CH$_3$CH* + O* → CH$_3$C* + OH* on Ru(0001) by r2SCAN+rVV10//rev-vdW-DF2 (remark: the same calculation in rev-vdW-DF2 missed its lab check) → E$_{TS}$ − E$_{IS}$, with the reactants adsorbed separately as the initial state 1.78 eV